DFT results

At the ωB97M-V//PBE0-D3(BJ) level, the gas-phase reaction Ti(nPr)(NMe2)3 → TiH(NMe2)3 + propene (remark: not checked against measurements) shows a reaction enthalpy at 298 K of 108.1 kJ/mol, a Gibbs energy of reaction at 298 K and 1 bar of 57 kJ/mol, a Gibbs energy of reaction at 500 K and 1 bar of 21 kJ/mol and a Gibbs energy of reaction at 700 K and 1 bar of -16 kJ/mol. According to PBE0-D3(BJ)//ωB97X-D3(BJ), the gas-phase reaction MoOF4 + SiF(OH)(OSiH3)2 → MoO(OSiF(OSiH3)2)F3 + HF (second reactant: a molecular model of a silanol beside a fluoride; surface modeled: silica) (remark: not checked against measurements; the new group bends back onto the metal, which a surface may not allow) has a reaction enthalpy at 298 K of -5.1 kJ/mol. At the rev-vdW-DF2//PBE0-D3(BJ) level, the gas-phase reaction CoI2 → Co + I2 (remark: not checked against measurements; spin-orbit coupling is treated only roughly) shows a reaction enthalpy at 298 K of 390.1 kJ/mol. At the CCSD(T)//PBE0-D3(BJ) level, the gas-phase reaction SiH3(NEt2) → SiH4 + EtN=CHMe (remark: not checked against measurements) shows a reaction enthalpy at 298 K of 110.2 kJ/mol.